DFT results

Task: estimate the DFT (r2SCAN) result for La3Pd2Pt (Cmmm).
Answer: interband ε2 (0.5 eV) 28, interband ε2 (0.75 eV) 10, interband ε2 (1 eV) 6.4, interband ε2 (1.25 eV) 5.5, interband ε2 (1.5 eV) 9.6 and interband ε2 (2 eV) 17

Q: What does DFT (r2SCAN) give for Ti2PdGe2 (C2/m)?
A: The interband ε2 (3 eV) is 13 and the interband ε2 (5 eV) is 11.

Q: What does DFT (r2SCAN) give for PdUSe3 (Pnma)?
A: The interband ε2 (0.5 eV) is 13, the interband ε2 (0.75 eV) is 11, the interband ε2 (1 eV) is 12, the interband ε2 (1.25 eV) is 12, the interband ε2 (1.5 eV) is 11 and the interband ε2 (2 eV) is 14.

Task: estimate the DFT (r2SCAN) result for Sc6Pd5Ge (P2/m).
Answer: interband ε2 (3 eV) 5.9 and interband ε2 (5 eV) 15

Task: estimate the r²SCAN+rVV10 result for SbAs2P (Pm).
Answer: interband ε2 (3 eV) 20 and interband ε2 (5 eV) 14

Q: What does DFT (r2SCAN) give for SrIn4 (I4/mmm)?
A: The interband ε2 (3 eV) is 15 and the interband ε2 (5 eV) is 3.2.

Q: What does DFT (r2SCAN) give for ordered TiTa0.5Nb0.5 (Cmcm)?
A: The interband ε2 (0.5 eV) is 72, the interband ε2 (0.75 eV) is 44, the interband ε2 (1 eV) is 32, the interband ε2 (1.25 eV) is 25, the interband ε2 (1.5 eV) is 20 and the interband ε2 (2 eV) is 14.

Q: What does DFT (r2SCAN) give for Ca3Ag2Sn (P4/mmm)?
A: The interband ε2 (0.5 eV) is 44, the interband ε2 (0.75 eV) is 14, the interband ε2 (1 eV) is 11, the interband ε2 (1.25 eV) is 18, the interband ε2 (1.5 eV) is 15 and the interband ε2 (2 eV) is 8.8.

Task: estimate the DFT (r2SCAN) result for CaLa6Zn5 (Cmmm).
Answer: interband ε2 (0.5 eV) 87, interband ε2 (0.75 eV) 51, interband ε2 (1 eV) 39, interband ε2 (1.25 eV) 35, interband ε2 (1.5 eV) 32 and interband ε2 (2 eV) 19

Q: What does DFT (r2SCAN) give for Ta4Nb3Mo4 (C2/m)?
A: The interband ε2 (3 eV) is 20 and the interband ε2 (5 eV) is 19.

Task: estimate the DFT (r2SCAN) result for Ca3AgGa3Ge2 (P-62m).
Answer: interband ε2 (3 eV) 13 and interband ε2 (5 eV) 5.6

Q: What does DFT (r2SCAN) give for La2CuZn (Fm-3m)?
A: The interband ε2 (3 eV) is 8.8 and the interband ε2 (5 eV) is 5.8.

Task: estimate the DFT (r2SCAN) result for Ba3Ag4In4 (Immm).
Answer: interband ε2 (0.5 eV) 82, interband ε2 (0.75 eV) 47, interband ε2 (1 eV) 32, interband ε2 (1.25 eV) 25, interband ε2 (1.5 eV) 17 and interband ε2 (2 eV) 7.6

Q: What does DFT (r2SCAN) give for Hf2TiNi2Pd2P4 (Pm)?
A: The interband ε2 (0.5 eV) is 20, the interband ε2 (0.75 eV) is 22, the interband ε2 (1 eV) is 37, the interband ε2 (1.25 eV) is 27, the interband ε2 (1.5 eV) is 26 and the interband ε2 (2 eV) is 23.

Q: What does DFT (r2SCAN) give for Hf3InC (Cmcm)?
A: The interband ε2 (3 eV) is 11 and the interband ε2 (5 eV) is 8.3.

Q: What does DFT (r2SCAN) give for RhTi6N4 (Cmcm)?
A: The interband ε2 (0.5 eV) is 88, the interband ε2 (0.75 eV) is 43, the interband ε2 (1 eV) is 40, the interband ε2 (1.25 eV) is 38, the interband ε2 (1.5 eV) is 29 and the interband ε2 (2 eV) is 17.